DFT results

[PBEsol] Ga7As6Sb in R3m: formation energy = -0.27 eV per atom
[MS2] LiFe6SnGe3 in R3m, -1.6% isotropic strain within the (0001) plane: average DOS within approximately ±0.4 eV of the Fermi level = 0.500 states/eV per atom, spin polarization ratio near the Fermi energy = -50.30 %, largest single-site spin moment (m_max) = 1.663 μB
[MS2] TaWRe in Amm2: average DOS within approximately ±0.2 eV of the Fermi level = 0.500 states/eV per atom
[LDA] TiO2(B) in C2/m, +3% biaxial strain in the (001) plane, other dimensions held: hole effective mass mh* harmonically averaged over directions = 4.162 m_e, E_strained − E_unstrained = 29.00 meV per atom, mean in-plane stress σ∥ (positive = tensile) = 12.52 GPa [experiment: unstrained TiO2 (anatase, I41/amd): hole mass = 0.8 m_e]
[HSE06@PBE] Y2TaNbO8 in P-4m2, -1.5% isotropic strain within the (100) plane: theoretical energy gap = 3.89 eV
[PBE] MnP-type NiSi, -1.5% (100) biaxial strain, out-of-plane dimension fixed: average DOS within approximately ±0.2 eV of the Fermi level = 0.281 states/eV per atom, E_strained − E_unstrained = 6.882 meV per atom, mean in-plane stress σ∥ (positive = tensile) = -6.102 GPa
[PBE+rVV10L] WTiO4 in Cmmm, uniaxial [010] strain of +1%: average DOS within approximately ±0.2 eV of the Fermi level = 0.586 states/eV per atom
[LDA] Zr2CN in R-3m, using the Ti2CN cell parameters: theoretical energy gap = 0.00 eV